- hexagonal Si (silicon) [#194], hexagonal-diamond structure, in tension along [10-10], other stresses relaxed: DFT-r2SCAN distance between the Si-Si neighbours that the load stretches most (at 0% tensile strain) 2.351 Å, distance between the Si-Si neighbours that the load stretches most (at 1% tensile strain) 2.363 Å, distance between the Si-Si neighbours that the load stretches most (at 2.5% tensile strain) 2.382 Å, distance between the Si-Si neighbours that the load stretches most (at 5% tensile strain) 2.417 Å, distance between the Si-Si neighbours that the load stretches most (at 7.5% tensile strain) 2.456 Å, distance between the Si-Si neighbours that the load stretches most (at 10% tensile strain) 2.498 Å
- NiSi [Pnma], MnP-type structure, axes b < a < c, in uniaxial strain normal to (010), lateral lattice held: DFT-r2SCAN (remark: past the first instability in r2SCAN) distance between the Si-Si neighbours that the load stretches most (at 15% tensile strain) 2.919 Å, distance between the Si-Si neighbours that the load stretches most (at 18% tensile strain) 2.984 Å, distance between the Si-Si neighbours that the load stretches most (at 21% tensile strain) 3.058 Å, distance between the Si-Si neighbours that the load stretches most (at 24% tensile strain) 3.140 Å, distance between the Si-Si neighbours that the load stretches most (at 27% tensile strain) 3.232 Å, distance between the Si-Si neighbours that the load stretches most (at 30% tensile strain) 3.341 Å
- hexagonal TaSi2 (tantalum disilicide) [#180], C40-type structure, fully relaxed shear deformation in the (0001)[01-10] system: DFT-r2SCAN distance between the Si-Si neighbours that the load stretches most (at 17.5% shear strain) 2.703 Å, distance between the Si-Si neighbours that the load stretches most (at 18.8% shear strain) 2.731 Å, distance between the Si-Si neighbours that the load stretches most (at 19.2% shear strain) 2.751 Å, distance between the Si-Si neighbours that the load stretches most (at 20.1% shear strain) 2.783 Å, distance between the Si-Si neighbours that the load stretches most (at 21% shear strain) 2.825 Å